DFT results

- W12TaMo [P-1]: GFN1-xTB (tight binding) V/N 17 Å^3/atom
- HfZr2TiSi3Ge [Pm]: GGA-PBE V/N 17 Å^3/atom
- tetragonal Fe₂Co₂PtNi [P4/mmm]: EAM (force field) V/N 12 Å^3/atom
- tetragonal ordered Sn₀.₅Ge₁.₅Pb [I4̄m2]: PET-OMat-S (machine-learned potential) V/N 32 Å^3/atom